At the r2SCAN+rVV10 level, HfO2 in the tetragonal P42/nmc structure with Cd replacing 6.25% of the cations, charge-balanced by vacancies on 3.12% of the O sites (σ = 0, single SQS configuration, Hf30Cd2O62) (remark: the tetragonal cell is distorted, and is tetragonal only on average) shows a mean Cd charge state from Bader partitioning, positive for electron loss of 1.36 e, a mean Hf charge state from Bader partitioning, positive for electron loss of 2.73 e and a mean O charge state from Bader partitioning, positive for electron loss of -1.36 e.